DFT results

Q: What does r2SCAN, against HSE06's band edges give for germanium at the molybdenum position (Ge_{Mo}) in rhombohedral Sr3MoO6 (No. 148)?
A: The energy separation between the deepest defect level and the nearest band edge is 1.91 eV.

Task: estimate the the study of adsorption in HSE06 (starting from r2SCAN+rVV10's structures) result for the (010) surface of Ga5Sb3Te3 (Pmm2) (slab: large).
Answer: H adsorption energy (HSE06) 0.11 eV

Task: estimate the r²SCAN result for the (011) surface plane of orthorhombic Er2Rh3Ga5 (No. 72).
Answer: specific surface energy 1.47 J/m2

Q: What does B3LYP give for cubic Si28BC3 (No. 217)?
A: The magnetization M is 0.00 μB per atom.